Simulation summary

r2SCAN run on zinc-blende SiC (3C, F-43m) containing 7.6×10²⁰ In atoms/cm³ in place of 1.56% of the Si atoms, periodically repeated neutral dopants, lattice constants fixed at the undoped r2SCAN values, no SOC (remark: not checked against measurements; its carriers are neither clearly free nor bound; the valence band edge is ill-defined) finished: shift on doping of the lowest level into which the valence band edge splits (minority spin) = -0.169 eV, spectral weight of the lowest level into which the valence band edge splits (minority spin) = 53 %, shift on doping of the second-lowest level into which the valence band edge splits (minority spin) = 0.253 eV, spectral weight of the second-lowest level into which the valence band edge splits (minority spin) = 44 %